Calculated properties

crystal; symmetry; system; functional; remark; ¹³C hyperfine A-tensor eigenvalue closest to zero [MHz]; ¹³C hyperfine principal value A2 (intermediate in magnitude) [MHz]; largest-magnitude principal value of the ¹³C hyperfine tensor [MHz]; core-polarization contribution to the ¹³C isotropic hyperfine coupling constant [MHz]
C; #227; As_C, charge 0, spin 1/2, about C3v symmetry, nucleus: C with 3 C at 1.52 Å and 1 As at 1.79 Å, 1.79 Å from the atom with the most spin; HSE06 hybrid DFT; the cell is far too small for this state; 86.6; 86.6; 93.0; -0.57